| compound | space group | case | theory | remark | result |
|---|---|---|---|---|---|
| Ta | Im-3m | in compression along [111], other stresses relaxed | DFT (r2SCAN) | - | Ta–Ta distance for the most elongated neighbor pair under 0% compressive strain 2.860 Å; Ta–Ta distance for the most elongated neighbor pair under 0.8% compressive strain 2.865 Å; Ta–Ta distance for the most elongated neighbor pair under 2% compressive strain 2.872 Å; Ta–Ta distance for the most elongated neighbor pair under 4% compressive strain 2.887 Å; Ta–Ta distance for the most elongated neighbor pair under 6% compressive strain 2.905 Å; Ta–Ta distance for the most elongated neighbor pair under 8% compressive strain 2.921 Å |
| amorphous indium gallium zinc oxide with an atomic ratio of In:Ga:Zn = 2:1:3 | - | 12 O atoms (those within 4 Å of the defect) at an O vacancy (charge +2; the missing O was bonded to 2 In and 1 Zn; nearest metals Zn at 2.1 Å, In at 2.2 Å, In at 2.3 Å, In at 3.3 Å and Zn at 3.5 Å) | DFT (r2SCAN) | not checked against measurements; a learned potential made the glass; without the cell's charged background, about 0.2 eV higher per unit of positive charge | average O 1s XPS binding-energy shift (initial-state approximation, referenced to the same atoms without the defect) 0.28 eV |